DFT results

Calculations on orthorhombic PbHfO₃ (space group Pbam) with rVV10 yield a single-crystal elastic constant C33 of 252 GPa, a single-crystal elastic constant C44 of 71.3 GPa and a single-crystal elastic constant C66 of 79.1 GPa.
Experiment gives Mo (Im-3m) a C44 of 110 GPa (bcc). Calculations on bcc Mo with r²SCAN+rVV10 yield a single-crystal elastic constant C33 of 505 GPa, a single-crystal elastic constant C44 of 109 GPa and a single-crystal elastic constant C66 of 109 GPa.